Computed values

O interstitial near the interface of SiO2 on Si(001) at −1.5% biaxial strain, 1.8 Å from interface 1 in a-SiO2, bonded to 2 Si for q = -1 and to 2 Si for q = -2 by DFT-r2SCAN (remark: one site in one model; shallow levels aren't counted; its rebonding leaves an atom further out short of a bond; the defect moves or rebonds away from this site; a lower state of another sort isn't counted) -> stable defect charge state q from VBM to CBM of Si -1 e
P substituting for the Si atom at a dangling-bond site (three Si back bonds) near the Si2N2O/Si(001) interface, 1.0 angstroms inside the silicon from interface 2 by HISS (remark: one site in one model; shallow levels aren't counted) -> stable defect charge state q from VBM to CBM of Si 0.00 e